Computed values

According to r2SCAN+rVV10, TcIr8 [I4/mmm, #139] has a bulk modulus of 387 GPa. According to r2SCAN, Fe3Ni12Ge [P4/mmm, #123] has a bulk modulus of 211 GPa. According to r2SCAN+rVV10, a neutral vacant Te site (VTe) in CuCdAlTe3 [Cm, #8] (Te-rich conditions) has an energy of formation of 2.59 eV. At the a hydrogen-like model (on r2SCAN+rVV10's band mass) level, Se-site I (ISe) in Bi2Se3 [R-3m, #166] (remark: a hydrogen-like estimate) shows a HSE06 donor ionization energy of 0.00 eV and a deepest defect energy level above the VBM or below the CBM, whichever is closer (DFT-HSE06) of 0.00 eV.